First-principles data

According to PBEsol (partly with r²SCAN force constants) + T-matrix and Boltzmann transport, the point defect Sn(C) in 4H-CSi (polytype 4H, site C_h, defect charge q = 0, defect conc. 1E20/cm3, directional avg.) (remark: the same calculation in r2SCAN missed its lab check; from a small supercell, whose images affect the defect strongly) has a lattice thermal conductivity at 300 K with a boundary scattering length of 20 nm of 23.4 W m⁻¹ K⁻¹, a lattice thermal conductivity at 300 K with a boundary scattering length of 100 nm of 47.4 W m⁻¹ K⁻¹ and a lattice thermal conductivity at 300 K with a boundary scattering length of 1000 nm of 74.7 W m⁻¹ K⁻¹.